Pd3Pt5B4 (space group Cm) / MACE-MPA-0 (machine-learned potential) (remark: doubtful: it relaxed to a cell whose proportions differ from the given one's by over 8%) / incompressibility: 209 GPa
monoclinic ordered LaAlSe₀.₅S₁.₅ (space group Cm) / BEEF-vdW / incompressibility: 60 GPa
cubic Sr₂Ir (space group Fm3̄m) / GGA-PBEsol / incompressibility: 42 GPa
orthorhombic HfTaGa (space group Fmmm) / GGA-PBEsol / incompressibility: 164 GPa
orthorhombic Ti₄N₃ (space group Cmmm) / GGA-PBEsol / incompressibility: 241 GPa
tetragonal Ra₄SrO₅ (space group I4/m) / PET-MAD-S 1.6 (machine-learned potential) / incompressibility: 62 GPa
cubic La₄N₃ (space group Pm3̄m) / PET-MAD-S 1.6 (machine-learned potential) / incompressibility: 97 GPa
W5Ag (space group Cmmm) / PET-OMat-S (machine-learned potential) / incompressibility: 251 GPa